Compound	Case	Functional	Remark	Configuration-coordinate difference ΔQ between the q = +1 and q = 0 equilibrium geometries [amu^½ Å]	Maximum atomic displacement between charge states +1 and 0 [Å]
4H-carborundum	P(C)-V(C), on a hexagonal C lattice site and a quasi-cubic C lattice site, respectively, total spin moment 0 μB in the +1 charge state and 1 μB in the 0 charge state	HISS	one charge is never the lowest (negative U)	2.02	0.24